When I$_4$BrF$_3$ [Imm2] is calculated with PET-MAD-S 1.6+D3(BJ) (machine-learned potential), the formation energy from the elements is -0.79 eV/atom. When Ge3Si5 [R3m] (-1.6% uniaxial strain along [0001]) is calculated with HSE12s, the calculated bandgap energy is 0.90 eV.